Simulation summary

crystal	space group	system	theory	remark	result
cubic W	Im-3m	hafnium diffusing by the vacancy mechanism, on W's site, paired with a vacancy of W	RPBE on r2SCAN geometries	the same calculation in r2SCAN missed its lab check on differences between solutes	activation energy of diffusion with equilibrium vacancies 4.84 eV; activation energy of diffusion at a fixed vacancy concentration 1.60 eV
hydroxyl-terminated β-Ga2O3(010), 5.8 terminal OH and 5.8 bridging OH per nm²	-	reaction O-Sn(iPr)(NMe2)2* + H2O → O-Sn(iPr)(NMe2)(OH)* + HNMe2 (co-reactant's ligand exchange; following O-H* + Sn(iPr)(NMe2)3 → O-Sn(iPr)(NMe2)2* + HNMe2; the grafted Sn is bonded to one O and two OH of the surface), 1.37 nm² cell	RPBE//r2SCAN+rVV10	not checked against measurements; other bonds change too; the reference surface relaxed to a lower form	reaction energy (from the separated reactants to the separated products) -1.05 eV; desorption energy of the gaseous product -0.56 eV
amorphous In-Ga-Zn-O (In:Ga:Zn = 2:3:1)	-	O atom (bonded to 2 In and 2 Zn; 2.98 Å from the defect) at interstitial H (charge +1; as a hydroxyl; nearest metals Ga at 2.6 Å, In at 2.7 Å, In at 2.7 Å, Zn at 3.2 Å and Ga at 3.2 Å)	HSE06 on r2SCAN geometries	such values missed their lab check; a learned potential made the glass; includes a lasting rearrangement of the glass	quadrupole coupling C_Q of ¹⁷O -1.89 MHz
rearranged form of bare monoclinic ZrO2(001), after replacing 8.4 O per nm² by S	-	reaction O(surface) + H2S(g) → S(surface) + H2O(g), 1.07 nm² cell	HSE06//r2SCAN+rVV10	not checked against measurements; a rebuilt layer, which a real surface needn't reach	mean reaction energy (from zero up to this coverage) 0.23 eV; mean reaction energy (from 5.6 per nm² up to this coverage) 0.73 eV